Simulation summary

1. zinc-blende GaAs, Ca substituting for Ga, charge state -1: HSE06 (partly with r2SCAN force constants) + T-matrix (remark: not checked against measurements; the defect's scattering is probably a little low; a weak resonance can come from the cell's size; from a small supercell, whose images affect the defect strongly) resonant phonon-scattering frequency 1.4 THz
2. zinc-blende BAs, Fe substituting for B, zero net charge, N↑ − N↓ = 1: PBEsol (partly with r2SCAN force constants) + T-matrix (remark: not checked against measurements; leaves out scattering by the defect's spin or reorientation; rough, as its spin state depends on the k-points) resonant phonon-scattering frequency 1.7 THz